Simulation summary

compound & symmetry & functional & result & experiment \\
\hline
ZrB12 & Fm-3m & anisotropic Eliashberg theory in PBEsol & superconducting temperature by anisotropic Eliashberg theory 2.6 K & superconducting temperature = 6 K (UB12 type, single crystal) \\
MgNiP & F-43m & r2SCAN meta-GGA & formation energy -0.48 eV/atom & - \\